Formula; Space group; System; Functional; Remark; Result
quartz (silica); P3₂21; hydrogen-magnesium pair (Hᵢ–Mg_Si), overall spin moment 1 μB when the defect charge is 0, 0 μB when it is -1; hybrid DFT (HSE06); such energies were too low in their lab check; "E_em for electron capture at q = 0 (vertical, if radiative) 4.34 eV; vertical defect-to-conduction-band transition energy, initial charge -1 6.91 eV; E_em^vert (h⁺ capture, initial q = -1) 0.91 eV; vertical valence-band-to-defect transition energy, initial charge 0 3.48 eV"
transformation of SiF₃(GeH₃) plus H₂O into SiF₃(OH) plus GeH₄ under aqueous conditions; -; undissociated species, c = 1 mol/L, pure H2O as implicit solvent only; r2SCAN-D4/SMD//B3LYP-D4; checked against only a few measurements; G(products) − G(reactants) at 25 °C -103.5 kJ mol⁻¹
monoclinic hafnium oxide; -; vacancy-fluorine pair (V_Hf–F_O), charge -3, on the O site with 3 Hf at 2.04 to 2.14 Å, atom: F with 2 Hf at 2.06 to 2.16 Å and 2 O at 2.49 to 2.67 Å, part of the defect; DFT (r2SCAN); -; net Bader charge on F in the ground state -0.75 e
Ru/Si-terminated CsCl-type RuSi(110) with one Ru atom replaced by C at a depth of 0.2 Å; -; off-site relaxation of C; BEEF-vdW on rescaled rev-vdW-DF2 geometries; the same calculation in rev-vdW-DF2 missed its lab check on pure metals; "E_sub (C from CH₄(g) − 2 H₂(g), Ru to Ru(s)) 3.85 eV; segregation energy E_seg with respect to the same type of site at a depth of 4.2 Å (negative if this site is favoured) -1.43 eV"
oxidative addition reaction RhCl(CO) + SiH₂Cl₂ → Rh(SiH₂Cl)Cl₂(CO) in the gas phase; -; -; r2SCAN-D4//ωB97X-D3(BJ); "the same calculation in ωB97M-V missed its lab check on activation energies; a lower saddle may exist"; 298 K enthalpy of the transition structure for elementary step 1 of 2 on the singlet PES relative to infinitely separated reactants -37.1 kJ mol⁻¹
a regular In-O bond near the interface of amorphous SiO2 on amorphous InGaZnO4 (model 2); -; 0.4 Å into the amorphous SiO2 from interface 1, total charge 0, reaction: In-O + HF → In-F + H-O; r2SCAN+rVV10 + transition-state theory with a kT/h prefactor; "one path at one site in one model; the bonds that change differ from those named; not checked against measurements"; "log10(k_f/s⁻¹) with zero-point energy correction at 125 °C -2.6; log10(k_f/s⁻¹) with zero-point energy correction at 400 °C 4.0"
rutile tin dioxide; P4₂/mnm; arsenic at an interstitial site; DD-RSH-CAM + a hydrogenic model with r2SCAN's band mass; "a lower state may be missing; the host's gap may be too wide; this method missed its lab check"; "(3+/2+) thermodynamic transition level above the valence band edge 3.92 eV; (3+/2+) thermodynamic transition level below the conduction band edge 0.22 eV; (2+/+) thermodynamic transition level above the valence band edge 4.04 eV; (2+/+) thermodynamic transition level below the conduction band edge 0.10 eV; (+/0) thermodynamic transition level above the valence band edge 4.12 eV; (+/0) thermodynamic transition level below the conduction band edge 0.03 eV"
gaseous RhH(CO)3; -; name: tricarbonylhydridorhodium; r2SCAN-D4//ωB97X-D3(BJ); not checked against measurements; "VIE 8.69 eV; adiabatic ionization potential 8.63 eV; vertical electron affinity (VEA) 1.14 eV; adiabatic electron affinity (EA_a) 1.54 eV; negative-ion vertical detachment energy 2.32 eV"
cesium silver gold chloride (Cs₂AgAuCl₆); Fm3̄m; structure optimized with r2SCAN; DFT (r2SCAN); without dispersion, so weakly bound layers or chains may lie too far apart; Fermi velocity averaged over the Fermi surface 6.11 ×10⁵ m/s
gallium nitride (GaN); -; molybdenum at an interstitial site; r2SCAN with HSE06 band edges; "a lower state may be missing; a further charge may be stable"; "maximum stable charge state 4 e; lowest charge state that is stable 0.00 e"
a-In-Ga-O (cation ratio In:Ga = 2:1); -; "In atom (neighbours O at 2.05, 2.12, 2.15 and 2.24 Å; nearest metal Ga at 3.06 Å; 1.89 Å from the defect) with the most spin in its sphere at an O vacancy (charge +1; the missing O was bonded to 4 In; nearest metals In at 1.9 Å, In at 2.1 Å, In at 2.3 Å, In at 2.5 Å and Ga at 3.4 Å)"; DFT (r2SCAN); "a learned potential made the glass; it may ionize in a larger cell; this form is never the stable one in HSE06"; "s-projected atomic spin population (PAW sphere) 0.048 electrons; p spin population ρ_p inside the atom's PAW sphere 0.025 electrons; d-orbital spin population in the atom's PAW sphere 0.006 electrons"
wurtzite CdSe; P63mc; interstitial Cl; hybrid DFT (HSE06); "a lower state may be missing; a further charge may be stable; this method missed its lab check"; lowest charge state that is stable -1 e
wurtzite GaN with Ge on 18.8% of the cation sites and compensating vacancies on 6.25% of the cation sites; -; stress-free, one quasi-random Ga36Ge9N48 cell, lowest unconstrained path found for polarization reversal in 48 formula units; HSE06 on r2SCAN+rVV10 geometries; not checked against measurements; energy barrier to polarisation reversal, ΔE_b 85.9 meV per formula unit
Pt-Al compound PtAl; P2₁3; suspended 0.95 nm diameter [100]-oriented nanowire, Al₁₂Pt₁₂ per period, 24 atoms in total; PBEsol on rescaled r2SCAN geometries; -; electronic density of states at the Fermi energy, N(E_F) 0.441 states/(eV atom)
gas-phase ion-pair dissociation e⁻ + IrCl₂Br₂ → IrCl₂Br⁺ + Br⁻ + e⁻; -; -; CCSD(T)//ωB97X-D3(BJ); "not checked against measurements; a ground state's spin is unsure"; minimum energy thermochemically required for the reaction at 0 K 7.90 eV
adsorbed-state dissociation Al(N(CH₃)₂)F₂* → AlF₂* + N(CH₃)₂* on IrAl(110) terminated by both Al and Ir; -; -; harmonic transition-state theory on optB88-vdW//rev-vdW-DF2; the same calculation in rev-vdW-DF2 missed its lab check on barriers; "log10(k_1/s⁻¹), forward step, T = 200 °C 2.7; log10(k_1/s⁻¹), forward step, T = 300 °C 4.5; log10(k_1/s⁻¹), forward step, T = 400 °C 5.8; log10 of the backward rate constant in site⁻¹ s⁻¹ at 300 °C and unit coverages 8.5; log10 γ at 300 °C, γ = reaction probability per gas-surface collision 0.0"
wurtzite AlN; P63mc; Pt on Al's site, charge -3, Pt relaxed off the site, no free-carrier scattering, averaged over directions; r2SCAN + T-matrix and Boltzmann transport; "this method missed its lab check on dopants that give free carriers; the defect's scattering is probably a little low; rough, as it's largely extrapolated to long waves"; phonon thermal conductivity at 300 K and a defect density of 1 × 10²¹ cm⁻³ 17.9 W/m·K
transition state of the gas-phase abstraction Al(CH3CH(CH3)O)(CH3)2 + CH3 → Al(CH3C(CH3)O)(CH3)2 + CH4; -; doublet pathway; ωB97X-D3(BJ); -; "C-H distance (breaking bond) 1.26 angstrom; Mayer bond order for the C-H bond being cleaved 0.56; C···H separation in the nascent bond 1.47 angstrom; Mayer bond order of the forming C-H bond 0.47"
loss of H⁺ from H₂SO₃ to give HSO₃⁻ in water; -; ligand, in any protonation state: sulfite; DLPNO-CCSD(T)/CBS//B3LYP-D4 plus ωB97M-V/SMD solvation with no outer waters and a literature proton hydration energy; "the same calculation in ωB97M-V/SMD missed its lab check; the method's mean absolute error on like measurements is 3.2 log units"; −log K_a at 25 °C -1.3
amorphous Ga2O3; -; "H atom (neighbours Ga at 1.65 Å (which has 4 O), Ga at 1.70 Å (4 O); nearest O at 2.35 and 2.46 Å) at an O vacancy holding one H (charge 0; as H on metal; the missing O was bonded to 3 Ga; nearest metals Ga at 1.7 Å, Ga at 1.8 Å, Ga at 2.4 Å, Ga at 3.0 Å and Ga at 3.2 Å)"; DFT (r2SCAN); "not checked against measurements; a learned potential made the glass; this form is never the stable one in HSE06"; "isotropic hyperfine constant A_iso of ¹H -0.1 MHz; principal hyperfine parameter A_ii of ¹H (smallest in magnitude) -0.8 MHz; intermediate-magnitude principal value of the ¹H hyperfine tensor -1.3 MHz; largest-magnitude principal value of the ¹H hyperfine tensor 1.7 MHz"
HZO (HfZrO₄); Pc; substitutional carbon on the oxygen site, polar orthorhombic phase, Hf and Zr in alternate (001) planes, charge -1, spin 1/2, on the O site with 2 Hf and 2 Zr at a mean 2.19 Å, about C1 symmetry, nucleus: Zr with 6 O at 2.04 to 2.32 Å and 1 C at 2.19 Å, 2.19 Å from the atom with the most spin; DD-PBE0 on HSE06 geometries; "this charge is never the stable one; the isotropic part is numerically unsure by about 3 MHz; the isotropic part lacks core polarization"; isotropic hyperfine parameter a for zirconium-91 -41.1 MHz
clean ruthenium (0001) surface; -; "reaction [C5H6O2]H* + Hf(OtBu)4 → [C5H6O2]Hf(OtBu)3* + tBuOH (Hf(OtBu)4 = tetrakis(tert-butoxo)hafnium) at a full inhibitor layer of acetylacetone (enol) (bound by Hacac → C5H7O2* + ½ H2; 2.5 per nm²), less one molecule per cell,, supercell area of 1.57 nm²"; optB88-vdW//r2SCAN+rVV10; "not checked against measurements; the separated products may be too high"; E(separated products) − E(separated reactants) -1.14 eV
isolated system of one neutral sulfur atom and one neutral germanium atom; -; lowest electronic state found, relative to the separated-atom limit; scalar-relativistic LDA; not checked against measurements; "E_int at R = 0.2 Å 9628.8 eV; E_int at R = 0.25 Å 5976.6 eV; E_int at R = 0.3 Å 3856.3 eV; E_int at R = 0.35 Å 2603.1 eV; E_int at R = 0.4 Å 1835.0 eV; E_int at R = 0.45 Å 1342.9 eV"
clean (110)-oriented RuAl surface; -; "F atom (in F5Mo; bonded to Mo) of reacted MoF6 (split into F5Mo (on Al and Ru) and F (on Al and Ru)), adsorbed at an areal density of 1.00/nm²"; r2SCAN+rVV10; other products may be lower; "d(F–Mo) 1.84 angstrom; z − z(top heavy atom of the adsorbate-free surface) 3.0 angstrom"
amorphous Al₂O₃ with 7.2×10¹⁴ OH/cm²; -; "reaction [C2H5S2]* + MoO2Cl2 → Cl* + [C2H5S2]MoO2Cl at a full inhibitor layer of 1,2-ethanedithiol (bound by ethanedithiol + OH* → C2H5S2* + H2O; 2.7 per nm²), 1.11 nm² supercell, gas pressure 10 Pa"; transition-state theory on ωB97M-V//r2SCAN+rVV10; "not checked against measurements; an unconfirmed saddle; in the adsorbed product the ligand only bridges to the surface; one patch of a glass that a learned potential made; the slab has a lower form; with estimated vibrations"; log10 of the backward rate constant (s⁻¹) at 400 °C 6.9
ZnEt2 adsorbed on bare C54-TiSi2(001); -; molecular adsorbate, areal density 0.64 nm⁻²; r2SCAN+rVV10; "the thin slab distorts; the surface is metastable, as it has a lower form"; "shortest bond from adsorbate Zn to surface Ti 2.76 angstrom; shortest bond from adsorbate C to surface Ti 2.57 angstrom; shortest bond from adsorbate Zn to surface Si 2.42 angstrom; shortest bond from adsorbate H to surface Ti 2.10 angstrom; maximum adsorption-induced Zn–C bond length change 0.109 angstrom; maximum adsorption-induced C–H bond length change 0.022 angstrom"
reaction Ni(CH₂CHCH₂)* → Ni* + CH₂CHCH₂* on Al/Ni-terminated NiAl(110); -; -; harmonic transition-state theory on optB88-vdW//rev-vdW-DF2; the same calculation in rev-vdW-DF2 missed its lab check on barriers; "log10(k_1/s⁻¹), forward step, T = 200 °C -1.5; log10(k_1/s⁻¹), forward step, T = 300 °C 0.8; log10(k_1/s⁻¹), forward step, T = 400 °C 2.4; log10 of the backward rate constant in site⁻¹ s⁻¹ at 300 °C and unit coverages 8.9"
silicon (Si); -; zinc-antimony pair (Zn_Si–Sb_Si), charge -1, atom: Sb with 3 Si at 2.54 to 2.55 Å and 1 Zn at 2.57 Å, part of the defect; HSE06 ΔSCF on r2SCAN geometries; "such values missed their lab check, which had only other elements; one k-point can split like atoms by about 0.3 eV"; ΔE_B(Sb 3d) relative to Sb_Si (q = +1) -1.18 eV
In₂O₃ (amorphous); -; "In atom (bonded to 5 O; 3.95 Å from the defect) at an O vacancy holding two H (charge +2; as one H on metal and a hydroxyl; the missing O was bonded to 4 In; nearest metals In at 1.9 Å, In at 2.2 Å, In at 2.3 Å, In at 2.5 Å and In at 3.7 Å)"; DFT (r2SCAN); "such values missed their lab check, which had only other elements; a learned potential made the glass; the sign means little, as η is near 1"; "C_Q(¹¹⁵In) 117 MHz; electric-field-gradient (EFG) asymmetry η 0.97"
H_i near the a-HfO₂/a-Al₂O₃ interface; -; d = 2.3 Å from interface 2 into a-HfO₂, bonding: 1 O (q = +1), 2 Hf (q = -1), E_F = VBM of a-HfO₂, reference: molecular H₂; hybrid DFT (HSE06); "one site in one model; the H stays a proton, with its electrons on the stack's own atoms; not checked against measurements"; E^f (q = 0) 1.57 eV
amorphous In-Ga-Zn-O (In:Ga:Zn = 1:1:2); -; In atom (bonded to 5 O at 2.06 to 2.22 Å), no defects, quench #4; r2SCAN with semicore states; "such values missed their lab check, which had only other elements; a learned potential made the glass"; C_Q(¹¹⁵In) -286 MHz
HCOOH(ad) → CHOH(ad) + O(ad) on Cp/Mo(110) (Cp precoverage 2.3 × 10¹⁴ cm⁻²); -; A = 1.75 nm²; RPBE//rev-vdW-DF2; the barrier may be too high, as the path starts above the reactants' lowest state; "energy barrier for the surface reaction from the adsorbed initial state 0.36 eV; reverse activation barrier from the separately adsorbed products 1.47 eV"